Q: What does PET-OMAD-S (machine-learned potential) give for Sc4C2SSe in P-6m2?
A: The K0 is 119 GPa.

Task: estimate the MACE-MPA-0 (machine-learned potential) result for PbAg2SiSTe3 in Cm.
Answer: K0 26 GPa

Task: estimate the EAM (force field) result for CoNi3Cu2 in P2/m.
Answer: K0 162 GPa

Q: What does PBEsol give for As2In7P2Sb3 in I-4m2?
A: The K0 is 52 GPa.

Task: estimate the PBEsol result for HfNiSc in P4/nmm.
Answer: K0 101 GPa

Q: What does PBEsol give for Mg3Cd3HfO8 in C2/m?
A: The K0 is 127 GPa.

Task: estimate the PBEsol result for TlInBi2S4 in R-3m (1 + 1 superlattice).
Answer: K0 46 GPa

Task: estimate the SevenNet-0 (machine-learned potential) result for KAgZn3S2O2 in Cm.
Answer: K0 53 GPa

Task: estimate the MACE-MPA-0 (machine-learned potential) result for NaO3 in P2_1.
Answer: K0 16 GPa

Q: What does PBEsol give for AgAsCaSr in F-43m?
A: The K0 is 46 GPa.

Task: estimate the PBEsol result for Co3PtRu2V2 in Fmmm.
Answer: K0 288 GPa

Task: estimate the r²SCAN result for Ag2Au3Ni3 in Fmm2 (remark: doubtful).
Answer: K0 148 GPa

Q: What does rVV10 give for CdCrSn in P4/nmm?
A: The K0 is 57 GPa.

Q: What does MACE-MPA-0 (machine-learned potential) give for TiFeIrZn in F-43m?
A: The K0 is 184 GPa.

Task: estimate the PET-OMAD-S (machine-learned potential) result for NbWRuC3 in Cm.
Answer: K0 323 GPa

Task: estimate the MACE-MPA-0 (machine-learned potential) result for CaGeO8SiSr3 in C2.
Answer: K0 80 GPa

Q: What does SevenNet-0 (machine-learned potential) give for Sr2AgGa3 in P-6m2?
A: The K0 is 32 GPa.

Task: estimate the LDA result for BeMg2S4Zn in P-42m.
Answer: K0 76 GPa

Task: estimate the SevenNet-l3i5 (machine-learned potential) result for Al2AuNi in P3m1.
Answer: K0 129 GPa

Task: estimate the Stillinger-Weber (force field) result for CdHg4Se4Te in I-4m2.
Answer: K0 49 GPa

Q: What does PET-MAD-S 1.6 (machine-learned potential) give for Ba2SrCa in Pmmm?
A: The K0 is 12 GPa.

Task: estimate the PBEsol result for Cl6NaV in R-3.
Answer: K0 6 GPa

Task: estimate the PET-OMAD-S (machine-learned potential) result for N5Nb2Ta2Ti in P3m1.
Answer: K0 294 GPa

Q: What does SevenNet-l3i5 (machine-learned potential) give for Ga2LaY in Amm2?
A: The K0 is 54 GPa.

Task: estimate the HSE06+D3(BJ) result for BrGaI in C2/m.
Answer: K0 12 GPa

Q: What does PBEsol give for LaCuGa2Al in Imm2?
A: The K0 is 90 GPa.

Q: What does PET-MAD-S 1.6+D3(BJ) (machine-learned potential) give for Be2HgS4Zn in R3m?
A: The K0 is 78 GPa.

Task: estimate the PBEsol result for TaRuIrRh in Pmmm.
Answer: K0 319 GPa

Task: estimate the LDA result for Pb4SSe2Te in Cm.
Answer: K0 55 GPa

Q: What does rVV10 give for Al2O11SiSn3 in P1?
A: The K0 is 38 GPa.

Q: What does PBEsol give for Sr2RuCdO6 in C2/m?
A: The K0 is 129 GPa.

Task: estimate the PET-OMat-S+D3(BJ) (machine-learned potential) result for CdS3Te2Zn4 in Imm2.
Answer: K0 59 GPa